First-principles data

## alpha-aluminum(III) oxide, complex formed by an oxygen interstitial and an oxygen interstitial, charge +1, spin 1/2, about C1 symmetry, nucleus: O with 1 O at 1.39 Å and 2 Al at 1.80 to 1.83 Å, part of the defect, 2.14 Å from the atom with the most spin
HSE06 results
¹⁷O HFC principal value Aii (lowest in magnitude): 6.11 MHz
intermediate-magnitude principal value of the ¹⁷O hyperfine tensor: 9.67 MHz
principal component of A(¹⁷O) with the largest absolute value: -21.3 MHz
core correction A1c to the ¹⁷O Fermi-contact hyperfine coupling: 9.00 MHz

## quartz (silicon(IV) oxide) (P3221, trigonal), complex formed by a magnesium-on-silicon substitution and interstitial hydrogen, charge 0, spin 1/2, about C1 symmetry, nucleus: O with 2 Si at 1.61 Å, 2.62 Å from the atom with the most spin
HSE06 results
¹⁷O HFC principal value Aii (lowest in magnitude): -3.60 MHz
intermediate-magnitude principal value of the ¹⁷O hyperfine tensor: -3.84 MHz
principal component of A(¹⁷O) with the largest absolute value: -11.2 MHz
core correction A1c to the ¹⁷O Fermi-contact hyperfine coupling: 1.84 MHz